First-principles data

formula	theory	remark	vacancy-mediated migration barrier of substitutional Ta on Ru sites along [1-210], as an Ta–vacancy pair [eV]	vacancy-mediated migration barrier of substitutional Ta on Ru sites along [10-1-4], as an Ta–vacancy pair [eV]
grain-boundary diffusion of Ta along the (20-21)[1-210] symmetric tilt boundary of hcp Ru	RPBE	the same calculation in r2SCAN missed its lab check	1.90	2.99